Simulation summary

a-HfO2 (6.7 OH/nm²), tris(cyclopentadienyl)lanthanum adsorbed, 1.19 nm² slab cell, gas phase at 10 Pa by transition-state theory on r2SCAN+rVV10 (remark: not checked against measurements; one patch of a glass that a learned potential made) -> log10 of the equilibrium site occupancy (fraction of sites) by the intact molecule at 250 °C, neglecting reactions -0.3
TiN(111), with a full layer of O in the places of the next N, and H on one O in three, tetrakis(tert-butoxo)hafnium adsorbed, 1.62 nm² cell, gas at 10 Pa by transition-state theory on rev-vdW-DF2//r2SCAN+rVV10 (remark: not checked against measurements; a lower, reacted state exists) -> log10 of the equilibrium site occupancy (fraction of sites) by the intact molecule at 250 °C, neglecting reactions -10.4
clean W(110), tetrakis(dimethylamido)hafnium adsorbed on a full inhibitor layer of 1-octanethiol (bound by OctSH → C8H17S* + ½ H2; 6.1 per nm²), 1.48 nm² slab cell, gas phase at 10 Pa by transition-state theory on r2SCAN+rVV10 (remark: not checked against measurements; with estimated vibrations) -> log10 of the equilibrium site occupancy (fraction of sites) by the intact molecule at 250 °C, neglecting reactions -11.2
bare Ru(0001), Si(NCO)4 adsorbed on a full inhibitor layer of (dimethylamino)trimethylsilane (bound by SiMe3(NMe2) → SiC5H14N* + ½ H2; 1.9 per nm²), less one molecule per cell,, 1.57 nm² cell, gas at 10 Pa by transition-state theory on optB88-vdW//r2SCAN+rVV10 (remark: not checked against measurements; with estimated vibrations) -> log10 of the equilibrium site occupancy (fraction of sites) by the intact molecule at 250 °C, neglecting reactions 0.0